DFT results

Mg$_3$SeS$_2$ (Cc, no. 9); r2SCAN+rVV10; computed Kane energy at the minimum direct band gap: 3.52 eV
CaV$_2$O$_6$ (C2/m, no. 12); DFT (r2SCAN); density: 3.10 g cm⁻³; signed distance to the hull of all other phases (positive above): -11 meV/atom; E$_{coh}$: 5.98 eV atom⁻¹